Simulation summary

r2SCAN meta-GGA gives Al₃IrPd₂Y₃ [P31m, no. 157] an a-axis lattice constant of 7.035 Å and a cell length c of 4.132 Å. GGA-PBEsol predicts that Pt₅Ti₄Zn [P4/mmm, no. 123] has a D(E) averaged from about 0.2 eV below to about 0.2 eV above E_F of 0.866 states/eV per atom, a Voigt–Reuss–Hill shear modulus of 92.04 GPa, an E_VRH of 241.6 GPa, a c11 of 352.8 GPa, a c12 of 124.3 GPa and a c13 of 162.3 GPa. HSE06 hybrid DFT gives a neutral missing gallium atom in CuGa₂Mg₆ [P6̄2m, no. 189] (27-atom cell) a D(E) averaged from about 0.4 eV below to about 0.4 eV above E_F of 0.299 states/eV per atom. r²SCAN+D3(BJ) predicts that a two-dimensional (2D) nanosheet of CF₃Sc₃ [R3̄, no. 148] (1 layer) has a D(E) averaged from about 0.2 eV below to about 0.2 eV above E_F of 0.408 states/eV per atom. r2SCAN meta-GGA gives CdTe₂Zn [P3m1, no. 156] an a-axis lattice constant of 4.461 Å and a cell length c of 7.391 Å. r2SCAN meta-GGA predicts that CrRh₂ [Cmcm, no. 63] has a D(E) averaged from about 0.2 eV below to about 0.2 eV above E_F of 0.852 states/eV per atom. r2SCAN meta-GGA gives a (110)-oriented Hf₃Mn₂Pd surface [P4/mmm, no. 123] (9.0 Å film) (remark: doubtful: the cells may differ in a second way, such as a distortion that only some of them made, so their differences needn't come from the stated change) a surface energy per unit area of 1.73 J/m2. r2SCAN meta-GGA predicts that a (101)-oriented MnRh₄Ti₅ surface [P4/mmm, no. 123] (5.8 Å film) has an E_vac − E_F of 3.77 eV. SOGGA gives a neutral Fr interstitial in Fr2HCl [R-3m] (28-atom cell) (remark: doubtful: the moment doesn't fit the electron count, so bands are partly filled on this k-mesh) a net spin magnetic moment per cell of 0.750 Bohr magnetons and a largest atomic spin magnetic moment of 0.024 Bohr magnetons. r2SCAN meta-GGA predicts that nickel on the vanadium site in MgO₄V₂ [I4₁/amd, no. 141] (1 in 8) has a D(E) averaged from about 0.4 eV below to about 0.4 eV above E_F of 0.458 states/eV per atom, a degree of spin polarisation around E_F of -10.86 % and a largest atomic spin magnetic moment of 1.639 Bohr magnetons. r²SCAN+SOC gives zinc on the aluminum site in Al₃Cu₂Hf₃Rh [P31m, no. 157] (1 in 9) (remark: doubtful: it includes the strain energy of another functional's geometry) a ΔE_sub of 0.85 eV. DFT-LDA gives IrLa₂Ni₄Sb₃ [P4̄m2, no. 115] (remark: doubtful: it includes the strain energy of another functional's geometry) an enthalpy of formation of -0.59 eV per atom. HSE06 hybrid DFT predicts that the (001) surface of NbWMo [C2/m] (9.0 Å film) has a calculated E_gap of 0.00 eV. DFT-LDA predicts that a (010)-oriented Co₄NiRu surface [Amm2, no. 38] (7.5 Å film) has a net magnetization of 1.16 μ_B/atom. BLYP gives the (110) surface of MgLa2Y [P4mm] (10.4 Å film) an E_vac − E_F of 1.87 eV. r2SCAN meta-GGA gives a (112̄0)-oriented AgCu₆ surface [R3̄, no. 148] (6.8 Å film) a D(E) averaged from about 0.2 eV below to about 0.2 eV above E_F of 0.330 states/eV per atom. HSE06 hybrid DFT predicts that the (100) surface of YHf2Zr3N6 [C2/m] (13.7 Å film) (remark: doubtful: it includes the strain energy of another functional's geometry) has a surface energy per unit area of 1.62 J/m2. GGA-PBEsol gives yttrium on the scandium site (site 2 of 2) in PSc₆Se₂Te₃ [C2/m, no. 12] (1 in 18) a D(E) averaged from about 0.4 eV below to about 0.4 eV above E_F of 0.468 states/eV per atom. GGA-PBEsol gives a film with its surfaces parallel to the (100) planes of AsPdY (about 14 Å thick (on the ordered crystal's own axes), with Sc for the outermost Y) an E_vac − E_F of 2.70 eV. HSE06 hybrid DFT predicts that a (0001)-oriented Co₃Rh surface [P6₃/mmc, no. 194] (4.1 Å film) (remark: doubtful: the cells may be in different spin or electronic states, so their differences needn't come from the stated change) has a net magnetization of 1.81 μ_B/atom. r2SCAN meta-GGA predicts that a (010)-oriented BaPtZn₃ surface [Cmc2₁, no. 36] (12.0 Å film) has a D(E) averaged from about 0.2 eV below to about 0.2 eV above E_F of 0.459 states/eV per atom. SCAN+rVV10 predicts that Ag substituting for Mn in rock-salt MnN [Fm-3m] (1 in 16) (remark: not the ground state) has a D(E) averaged from about 0.4 eV below to about 0.4 eV above E_F of 0.358 states/eV per atom, a degree of spin polarisation around E_F of 46.33 %, a net spin magnetic moment per cell of 55.5 Bohr magnetons and a largest atomic spin magnetic moment of 3.680 Bohr magnetons. SOGGA gives tantalum on the neptunium site in Al₂Np [Fd3̄m, no. 227] (1 in 8) (remark: doubtful: it includes the strain energy of another functional's geometry) a ΔE_sub of -0.07 eV. DFT-LDA predicts that PbTe₂ [I4/mcm, no. 140] has a D(E) averaged from about 0.4 eV below to about 0.4 eV above E_F of 0.205 states/eV per atom.